[HISS + transition-state theory with r²SCAN prefactors] H interstitial in an amorphous Ga-Zn mixed oxide (Ga:Zn = 1:2 by moles of metal), 156-atom model no. 2 (remark: a learned potential made the glass; the activation energy is too high, to judge by measurements): log10 of the defect diffusion coefficient in cm²/s for charge state +1 at 100 °C = -23.2, log10 of the defect diffusion coefficient in cm²/s for charge state +1 at 200 °C = -18.7, log10 of the defect diffusion coefficient in cm²/s for charge state +1 at 300 °C = -15.8, log10 of the defect diffusion coefficient in cm²/s for charge state +1 at 400 °C = -13.7
[optB88-vdW//rev-vdW-DF2] the reaction MoBr2* + H* → MoBr* + HBr* on Mo(321) (remark: this method puts whole depositions too far uphill): surface reaction energy ΔE, each adsorbate in its own cell = 2.49 eV
[r²SCAN+rVV10] polar orthorhombic (Pca21) Hf0.5Zr0.5O2 with Ge on 6.25% of the cation sites, (001) film at -1% biaxial strain, one quasi-random Hf15Zr15Ge2O64 cell, uniform polarization reversal with the polar and spacer layers swapping roles: average relative displacement of anions and cations on polarization reversal = 0.504 Å, anion effective charge Z_eff averaged over its displacement = -1.97 e
[PBEsol + Boltzmann transport] fcc Rh(111) with one adsorbed Rh atom per cell, A = 100 Å² per surface cell (remark: the same calculation in r2SCAN missed its lab check): diffuse scattering fraction 1 - p (0 for specular scattering) = 0.804, one surface's contribution to (ρ − ρ0)d in a thick film = 4.20 μΩ cm nm, diffuse-scattering cross-section of a single defect = 18.2 Å², Δ(ρt) relative to the clean surface, per defect per nm² = 0.95 μΩ cm nm
[r²SCAN] alpha-quartz SiO2, Bi_Si: Q_Bader(Bi), q = +1 = 2.58 e, Q_Bader(Bi), q = -1 = 2.02 e, Q_Bader(Bi), q = -3 = 1.62 e
[PBEsol on r²SCAN geometries] CuAl2 (space group I4/mcm, tetragonal), W diffusing by the vacancy mechanism, substituting for Al, as a complex with a vacant Al site (remark: the same calculation in r2SCAN missed its lab check): Q at fixed vacancy concentration = 0.94 eV
[r²SCAN+rVV10] a free-standing (001) film of 6 cation layers cut from polar orthorhombic (Pca21) ZrO2, polar axis c, with 1 × (O²⁻ added on the positive face and O²⁻ taken off on the negative face) per 27 Å² cell, faces named by its polarization as cut (remark: not checked against measurements; the film left that phase as it relaxed, and what it became depends on the search; the k-mesh can miss a band edge): ionization potential (IP) on the positive-polarization side = 7.06 eV, ionization energy of the negative polar surface = 7.33 eV, EA of the positively polarized surface = 3.09 eV, electron affinity of the negative polar surface = 3.36 eV, calculated energy band gap (counting any surface states) = 4.0 eV
[r²SCAN+rVV10] bare MgO(100), etch step Br2(g) → Br (on 1 Mg) + Br (on 1 O) (Br2 breaking its Br-Br bond), 1.41 nm² cell (remark: not checked against measurements; the product is barely a minimum): Ea,rev = 0.02 eV
[r²SCAN] C-doped Σ5 (001) twist grain boundary in fcc Cu, 1 solute atom per 0.64 nm² (remark: this method missed its lab check): ΔE_seg for the lowest-energy segregation site, bulk Cu interstitial reference (negative = attractive) = -0.87 eV
[r²SCAN] MoSi2 (space group I4/mmm), C11b structure, under a constant hydrostatic pressure of 4 GPa, in tension along [001], other stresses relaxed, stress and strain counted from the hydrostatic state (remark: past the first instability in r2SCAN): lateral strain ε_lat normal to the plane containing the load axis and [100] at 12.5% longitudinal tensile strain = -2.1 %, lateral strain ε_lat normal to the plane containing the load axis and [100] at 15% longitudinal tensile strain = -2.5 %, lateral strain ε_lat normal to the plane containing the load axis and [100] at 17.5% longitudinal tensile strain = -2.8 %, lateral strain ε_lat normal to the plane containing the load axis and [100] at 20% longitudinal tensile strain = -3.1 %, lateral strain ε_lat normal to the plane containing the load axis and [100] at 22.5% longitudinal tensile strain = -3.4 %
[r²SCAN-D4//ωB97X-D3(BJ)] an intermediate of the gas-phase reaction SiCl(CH3)3 + Si(NH2)(OSiH3)3 → Si(CH3)3(NH2) + SiCl(OSiH3)3, singlet, whose only reacting bonds are the old Si-N and the new Si-N; second reactant: a molecular model of an amino group on oxide; surface modeled: silicon oxynitride (remark: not checked against measurements): 298 K enthalpy referenced to the isolated reactants = 14.1 kJ mol⁻¹
[harmonic transition-state theory on r²SCAN+rVV10//rev-vdW-DF2] the reaction Nb(CH3O)* + H* → Nb* + CH3OH* on Si-terminated NbSi2(10-12) (remark: the same calculation in rev-vdW-DF2 missed its lab check on barriers; a much lower path may exist): log10 of the forward rate constant in s⁻¹ at 200 °C, per site at unit coverages = -15.0, log10 of the forward rate constant in s⁻¹ at 300 °C, per site at unit coverages = -10.3, log10 of the forward rate constant in s⁻¹ at 400 °C, per site at unit coverages = -6.9
[PBEsol on r²SCAN geometries] interstitial Al in amorphous Si2N2O, q = 0, average of the lowest-energy sites of the cells (remark: not checked against measurements; a learned potential made the glass; charge or spin leaves the guest in some cells; the guest binds to a flaw of the glass in some cells; the glass settled further in some cells; this method may prefer other sites): formation energy in the Al-rich limit (bulk Al reference) = 0.27 eV, E_sol vs. isolated Al atom = -3.54 eV
[RPBE//rev-vdW-DF2] dissociation of adsorbed SiCl3CH3 into SiCl2CH3* and Cl* on Si-terminated TaSi2(10-12): ETS relative to the gas-phase reactant = 1.10 eV
[ωB97M-V//ωB97X-D3(BJ)] gas-phase dissociation TeMe(SiH3)⁻ (in loosely held pieces) → Te(SiH3)⁻ + CH3 (remark: not checked against measurements): fragmentation energy at 0 K = 0.05 eV
[PBEsol + Boltzmann transport with a constant mean free path] PdCd (space group P4/mmm, tetragonal), r2SCAN lattice parameters and atomic positions (remark: not checked against measurements): three-axis average of the transverse orbital MR at a field-mean free path product of 100 T nm = 0.83 %, three-axis average of the transverse orbital MR at a field-mean free path product of 1000 T nm = 21 %, orbital contribution to the longitudinal magnetoresistance at Bλ = 100 T nm, averaged over x, y and z = 0.14 %, orbital contribution to the longitudinal magnetoresistance at Bλ = 1000 T nm, averaged over x, y and z = 3.0 %